Simulation summary

## wurtzite GaN (space group P63mc), Li on Ga's site, charge 0, spin 1, about Cs symmetry, nucleus: Ga with 4 N at 1.92 to 1.96 Å, 1.96 Å from the atom with the most spin, mean of 3 alike
DD-PBE0 on HSE06 geometries results
remark: the isotropic part lacks core polarization
isotropic ⁶⁹Ga hyperfine coupling a: -45.0 MHz
axial ⁶⁹Ga hyperfine coupling b (A∥ = a + 2b): 0.74 MHz

## monoclinic gallium oxide, manganese atom occupying a gallium lattice site, charge +1, spin 3/2, on the Ga site with 6 O at a mean 2.00 Å, about Cs symmetry, nucleus: Ga with 4 O at 1.82 to 1.89 Å, 3.31 Å from the atom with the most spin
HSE06 hybrid DFT results
remark: the isotropic part lacks core polarization
isotropic ⁶⁹Ga hyperfine coupling a: 7.00 MHz
axial ⁶⁹Ga hyperfine coupling b (A∥ = a + 2b): 0.87 MHz